Simulation summary

Calculations on fresnoite-type Tl2V3O8 with r2SCAN+U yield a formation energy of -2.12 eV/atom.
With r2SCAN meta-GGA, we obtain for Li4Ru6Ga2Al5 (I4/mmm, No. 139) a formation energy of -0.50 eV/atom.
With r2SCAN meta-GGA, we obtain for Ti4Hg2Zn3 (I4/mmm, No. 139) a formation energy of -0.17 eV/atom.
With r2SCAN meta-GGA, we obtain for Ag3AlO4 (P-43n, No. 218) a formation energy of -1.04 eV/atom.
Calculations on Al3O4F (Cmcm, No. 63) with r2SCAN meta-GGA yield a formation energy of -3.30 eV/atom.
Calculations on Ca3GdPd11AuO16 (Cm) with r2SCAN meta-GGA yield a formation energy of -1.35 eV/atom.
Calculations on KNaNb2Te4 (Pnnm, No. 58) with r2SCAN+rVV10 yield a formation energy of -0.77 eV/atom.
Calculations on Ba3CdFe4(SO4)8 (P1, No. 1) with r2SCAN+U yield a formation energy of -1.95 eV/atom.
Calculations on Cs2Rb3Na2Ag8V5O20 (I-42m, No. 121) with r2SCAN+rVV10 yield a formation energy of -1.80 eV/atom.
Calculations on SrNb2Se4 (Pbcm, No. 57) with r2SCAN meta-GGA yield a formation energy of -1.40 eV/atom.
With r2SCAN meta-GGA, we obtain for Zn3In36CrN40 (Pm, No. 6) a formation energy of -0.08 eV/atom.
Calculations on MgHf2N3 (Immm, No. 71) with r2SCAN meta-GGA yield a formation energy of -1.76 eV/atom.
Calculations on SrHf8C2N8 (Cmcm, No. 63) with r2SCAN meta-GGA yield a formation energy of -1.73 eV/atom.
With r2SCAN meta-GGA, we obtain for Mg2V4B9 (Cmcm, No. 63) a formation energy of -0.53 eV/atom.
With r2SCAN meta-GGA, we obtain for CaB6 (Pm-3m) a formation energy of -0.48 eV/atom. Experiment gives it a formation enthalpy of -28.6 kcal/mol, or -0.177 eV/atom (298 K).
Calculations on Ni2Pt (Immm) with r2SCAN meta-GGA yield a formation energy of -0.09 eV/atom.
With r2SCAN meta-GGA, we obtain for Na2ZnSnO4 (Pc, No. 7) a formation energy of -1.74 eV/atom.
Calculations on InTaS2 (P-6m2, No. 187) with r2SCAN+rVV10 yield a formation energy of -0.98 eV/atom.
Calculations on Ta4Se9 (Cmcm, No. 63) with r2SCAN+rVV10 yield a formation energy of -0.85 eV/atom.
Calculations on Ru2Nb3O10 (P42/mnm) with r2SCANh yield a formation energy of -2.33 eV/atom.
With r2SCAN meta-GGA, we obtain for Li3Zn4NbS8 (P-4, No. 81) a formation energy of -1.11 eV/atom.
With r2SCAN meta-GGA, we obtain for holmium niobate (C2/c, No. 15) a formation energy of -3.49 eV/atom.
With r2SCAN meta-GGA, we obtain for Y16ZnSi11 (P-4, No. 81) a formation energy of -0.77 eV/atom.
With r2SCAN+rVV10, we obtain for Rb2GdScO4 (P2/m, No. 10) a formation energy of -2.94 eV/atom.
With r2SCAN+rVV10, we obtain for ditantalum silicide (I4/mcm, No. 140) a formation energy of -0.62 eV/atom. In experiments on Ta2Si (I4/mcm), the formation enthalpy is -30.7 kcal/mol (tetragonal).
With r2SCAN+rVV10, we obtain for Pb2InTe2I (Cmcm, No. 63) a formation energy of -0.45 eV/atom.
With r2SCAN meta-GGA, we obtain for Mg10Al6B (P-3m1) a formation energy of 0.11 eV/atom.
Calculations on La5Au2Bi3Sb2 (I4/mmm) with r2SCAN+D4 yield a formation energy of -1.13 eV/atom.
Calculations on 1T-germanium disulfide (P-3m1, No. 164) with optB86b-vdW yield a formation energy of -0.27 eV/atom. In the lab, GeS2 (phase not stated) shows a formation enthalpy of -125.4 kJ/mol (298 K).
Calculations on Mn3FeNiBi2 (Ima2, No. 46) with r2SCAN meta-GGA yield a formation energy of 0.00 eV/atom.
Calculations on V3CrRe5Al (I4/mmm, No. 139) with r2SCAN meta-GGA yield a formation energy of -0.28 eV/atom.
Calculations on Bi2O3 (Cmcm) (no spin) with r2SCAN meta-GGA yield a formation energy of -1.25 eV/atom. In the lab, Bi2O3 (monoclinic, P21/c) shows a formation enthalpy of -574 kJ/mol (298 K).